When ordered Ta0.5Nb2.5Sb(101) in No. 115 (outermost layer 2 Sb, subsurface TaNb) is calculated with DFT (r2SCAN), the E_vac − EF is 4.4 eV.
When Co on Ge's site in CdGeAsP in I212121 (in the growth that favours it most) is calculated with r²SCAN with HSE06 band edges, the formation energy with the Fermi level at midgap is 2.20 eV.
When Ca2GaGeP(001) in No. 11 (outermost layer Ca, subsurface Ge) is calculated with r²SCAN+rVV10, the out-of-plane displacement of outer calcium atoms (positive away from the slab centre) is -0.24 angstrom.
When the Lu self-interstitial (Lu_{i}) in X2-lutetium monosilicate in No. 15 is calculated with r²SCAN with HSE06 band edges, the (+2/+3) thermodynamic transition level above the valence band edge is 4.61 eV, the (+2/+3) thermodynamic transition level below the conduction band edge is 1.64 eV, the (+1/+2) thermodynamic transition level above the valence band edge is 5.21 eV, the (+1/+2) thermodynamic transition level below the conduction band edge is 1.04 eV, the (0/+1) thermodynamic transition level above the valence band edge is 5.50 eV and the (0/+1) thermodynamic transition level below the conduction band edge is 0.75 eV.
We ran DFT (r2SCAN) on BPt3Y(100) in No. 99 (outermost layer a half layer of YPt, subsurface Pt2B) and found that its directionally averaged tensile surface stress is 1.7 N/m.
We ran r²SCAN with HSE06 band edges on a Si dopant on a B site (Si_{B}) in BBa2BrO3 in No. 164 and found that its number of unpaired electrons (q = +1) is 0.00, its number of unpaired electrons (q = 0) is 1 and its number of unpaired electrons (q = -1) is 0.00.
When a F dopant on an O site (F_{O}) in BaO9Si4 in No. 150 (at (0.26, 0.74, 0.68), Wyckoff 6g, synthesis conditions most conducive to this defect) is calculated with r²SCAN with HSE06 band edges, the formation energy at the VBM for charge state +1 is -2.74 eV, the formation energy at the VBM for charge state 0 is 2.65 eV and the formation energy at the VBM for charge state -1 is 7.39 eV.
We ran r²SCAN+rVV10 on Ba3N(11-20) in No. 193 (outermost layer Ba, subsurface 2 Ba) and found that its directionally averaged tensile surface stress is 0.2 N/m.
When OPrSbZn(101) in No. 129 (outermost layer Pr, subsurface ZnO, from the bulk band edges) is calculated with hybrid DFT (HSE06) (remark: 4f levels left out), the EA is 2.2 eV.
When CaCu5-type lanthanum pentanickel(0001) in No. 191 (outermost layer LaNi2, subsurface 3 Ni and, on the other side, outermost layer 3 Ni, subsurface LaNi2) is calculated with DFT (r2SCAN), the average surface energy of the two slab faces is 1.99 J m-2 and the half the trace of the mean surface stress tensor (tensile positive) is 1.7 N/m.
We ran DFT (r2SCAN) on P2SrZr(10-11) in No. 166 (outermost layer a half layer of Sr, subsurface P) and found that its out-of-plane displacement of outer strontium atoms (positive away from the slab centre) is 0.04 angstrom.
We ran r²SCAN with HSE06 band edges on a N dopant on an O site (N_{O}) in O9P2Ti2 in No. 2 (2i site, fractional coordinates 0.1, 0.24, 0.21, growth regime where this defect forms most readily) and found that its formation energy at the VBM for charge state +1 is 1.31 eV, its formation energy at the VBM for charge state 0 is 2.62 eV and its formation energy at the VBM for charge state -1 is 4.75 eV.
When a Ti dopant on a Ta site (Ti_{Ta}) in alumotantite (aluminum orthotantalate) is calculated with r²SCAN with HSE06 band edges (remark: further charges may be stable), the FWHM at 300 K of the luminescence from electron capture by a centre of charge 0 is 0.73 eV.
We ran r²SCAN with HSE06 band edges on a Si antisite on the Zn site (Si_{Zn}) in AsPSiZn in No. 24 (at the allowed chemical potentials that minimize its formation energy) and found that its formation energy at the VBM for charge state +2 is -0.50 eV, its formation energy at the VBM for charge state +1 is 0.66 eV, its formation energy at the VBM for charge state 0 is 2.17 eV, its formation energy at the VBM for charge state -1 is 4.14 eV and its formation energy at the VBM for charge state -2 is 6.60 eV.
We ran hybrid DFT (HSE06) on a F dopant on a Se site (F_{Se}) in BeCu2Se4Si in No. 121 and found that its (-1/+1) thermodynamic transition level above the valence band edge is 0.60 eV and its (-1/+1) thermodynamic transition level below the conduction band edge is 1.10 eV.
When CoSiZr(100) in No. 62 (outermost layer a half layer of Zr, subsurface Co) is calculated with DFT (r2SCAN), the surface energy σ is 2.4 J m-2.
We ran DFT (r2SCAN) on cubic barium zirconium oxide(110) in No. 221 (outermost layer a half layer of O, subsurface BaZrO) and found that its surface energy σ is 1.4 J m-2.
When interstitial O in LaAsO4 in I41/a is calculated with r²SCAN with HSE06 band edges, the zero-phonon transition energy for hole capture by the q = -1 defect is 3.53 eV and the reorganisation energy λ for hole capture by a centre of charge -1 is 2.74 eV.
When the (100) surface of Cr3B2 in P4/mbm (ending in half a plane of Cr over B) is calculated with DFT (r2SCAN), the E_vac − EF is 4.5 eV.
We ran r²SCAN+U+rVV10 on BrClTi in No. 31 and found that its χ (monolayer) is 3.14 eV, its monolayer thickness between outermost atomic centers is 3.18 angstrom, its bulk interlayer spacing is 6.15 angstrom and its shortest interatomic distance between layers is 3.78 angstrom.
When Ba and Ta on each other's sites in Ba2N3Ta in No. 15 (charge: 0) is calculated with DFT (r2SCAN), the swap energy ΔE_swap for two nearby atoms is 4.40 eV.
We ran DFT (r2SCAN) on LaMnOSb(110) in No. 129 (outermost layer a half layer of MnO, subsurface LaSb) and found that its directionally averaged tensile surface stress is 0.4 N/m.
We ran r²SCAN with HSE06 band edges on a Ni dopant on a Mg site (Ni_{Mg}) in Ag2MgSSe3Si in No. 8 and found that its zero-phonon transition energy for hole capture by the q = -1 defect is 1.24 eV, its reorganisation energy λ for hole capture by a centre of charge -1 is 0.20 eV, its mean phonon energy Eph for capture of a hole by the -1 charge state is 29 meV, its lower bound on the Huang–Rhys factor S for hole capture in charge state -1 is 6.8, its classical energy barrier for hole capture by multiphonon emission at charge -1 is 1.40 eV and its emission peak energy for radiative hole capture in charge state -1 is 1.04 eV.
We ran r²SCAN with HSE06 band edges on a Mg dopant on a Na site (Mg_{Na}) in ClF6Na3Sn2 in No. 167 (Wyckoff site 6b, x = 0, y = 0, z = 0) and found that its zero-phonon transition energy for hole capture by the q = 0 defect is 3.03 eV, its reorganisation energy λ for hole capture by a centre of charge 0 is 1.26 eV, its mean phonon energy Eph for capture of a hole by the 0 charge state is 33 meV, its classical energy barrier for hole capture by multiphonon emission at charge 0 is 0.62 eV, its emission peak energy for radiative hole capture in charge state 0 is 1.76 eV and its spectral width of the emission at T = 300 K (h⁺ capture, initial q = 0) is 0.64 eV.